Simulation summary

Compound, Space group, Case, Method, Remark, Result
Ru2IrNi2Al5, P4mm, -3% [100] uniaxial strain, DFT (PBEsol), -, λep 0.260; electron mean free path at room temperature 11.64 nm
Sc2S3, P21/m, -, DFT (r2SCAN), -, lowest zone-center optical phonon frequency (negative if imaginary) 75.80 1/cm; direction-averaged lattice contribution to the thermal conductivity at room temperature 4.758 W m-1 K-1; Tr(κL)/3 at room temperature with zero isotopic mass variance 4.772 W m-1 K-1
ZrNi5, Cmmm, -, DFT (PBEsol), -, V/N 11.9 Å^3/atom
K5H3F2, C2/m, -, hybrid DFT (HSE06), doubtful: it includes the strain energy of another functional's geometry, formation energy from the elements -1.25 eV per atom
LaFBr2, P63/mmc, -, CAM-B3LYP, -, theoretical energy gap 8.07 eV
SrCu2SiS4, I-42m, under biaxial strain of +2.4% in the (001) plane, r2SCAN+D3(BJ)-ATM, -, V/N 19.6 Å^3/atom
RaPbSeO6, P312, -, DFT (PBEsol), -, bulk modulus B 85 GPa
V5Al, Cmmm, under an applied pressure of 15 GPa, hybrid DFT (HSE06), without LO-TO splitting, maximum zone-center phonon frequency (no LO-TO splitting) 434 1/cm